Simulation summary

Q: What does DFT-PBE give for Cs2LiLaI6 (Fm-3m)?
A: The bulk modulus is 12 GPa.

Experimentally, InN (wurtzite, P63mc) has a bulk modulus of 139 GPa (X-ray).
Q: What does SevenNet-l3i5 (machine-learned potential) give for InN (P63/mmc)?
A: The bulk modulus is 175 GPa.

Q: What does MACE-MPA-0 (machine-learned potential) give for IrCo4Si10 (I4/mmm)?
A: The bulk modulus is 180 GPa.

Task: estimate the MACE-MPA-0 (machine-learned potential) result for TiPd2Cd (P4/mmm, No. 123).
Answer: bulk modulus 104 GPa

Q: What does PET-OMAD-S (machine-learned potential) give for TaSi3C4 (Cm, No. 8)?
A: The bulk modulus is 208 GPa.

Q: What does DFT-PBE give for Ba2ZrNbO6 (Fm-3m)?
A: The bulk modulus is 159 GPa.

Q: What does MACE-MPA-0 (machine-learned potential) give for CoNiCu (I4mm, No. 107)?
A: The bulk modulus is 171 GPa.

Q: What does PET-MAD-S 1.6 (machine-learned potential) give for HfTa4C5 (C2/m, No. 12)?
A: The bulk modulus is 248 GPa.